Calculated properties

Formula; Space group; Theory; Remark; ΔHf [eV per atom]
Ru2Fe4CoNi5; I4mm; r²SCAN; doubtful: it includes the strain energy of another functional's geometry; 0.0
Cu5Al; P2/m; PBEsol; doubtful: it includes the strain energy of another functional's geometry; -0.1
BeZn4Se5; I-4m2; PET-OMat-S (machine-learned potential); -; -0.7
ordered AlAs0.25P0.75; P-43m; LDA; -; -0.6